Computed values

formula  space group  method  width of the clear window above the lowest plasmon [eV]  width of the hyperbolic range of photon energy [eV]  chroma C*  lightness L*  redness a*  yellowness b*
BaI₂F  No. 129  r2SCAN  2.84  2.27  56  79  -11  55
Sr₂Ca₂Hg  No. 139  r2SCAN  0.00  0.00  13  86  2  13
LiAuSn  No. 216  r2SCAN  0.00  0.00  11  93  -3  11
NaMo₂S₄  No. 12  r2SCAN  0.05  0.28  2  64  -2  0.00